Computed values

Within r2SCAN, from the optical spectrum, Au3 Cs1 (space group R$\bar{3}$m) is found to have a free-carrier plasma frequency ω$_p$ of 6.11 eV. Within r2SCAN, from the optical spectrum, Ca1 Cd4 Mg1 (space group P6/mmm) is found to have a free-carrier plasma frequency ω$_p$ of 6.35 eV. Within r2SCAN+rVV10, from the optical spectrum, Pt2 Sb1 Sn1 Zn2 (space group P$\bar{4}$m2) is found to have a free-carrier plasma frequency ω$_p$ of 6.75 eV. Within r2SCAN, from the optical spectrum, Cl2 Hf2 N1 (space group R$\bar{3}$m) (wavelength: 633, thickness: 10) is found to have a free-carrier plasma frequency ω$_p$ of 4.54 eV.